{"compound": "SrMg2PtGa", "system": "(100) slab, approx. thickness 9 Å, In instead of the outermost Ga", "method": "GGA-PBEsol", "density of states within about 0.2 eV of the Fermi level [states/eV per atom]": 0.570}